Calculated properties

Calculations on ordered Sn0.5Ge0.25Si0.25 (space group P-4m2, no. 115) (+3% strain along [001], no Poisson relaxation) with RPBE yield a calculated band gap of 0.00 eV.

With WC, we obtain for zinc-blende CdS a calculated band gap of 1.17 eV. As measured, it has a band gap of 2.42 eV (sphalerite, 298 K).

Calculations on tetragonal BaO2 (+3% [110]/[001] shear strain) with HSE06@PBE yield a calculated band gap of 3.95 eV.

Calculations on N3TiZr2 (space group P-3m1, no. 164) with r²SCAN yield a calculated band gap of 0.00 eV.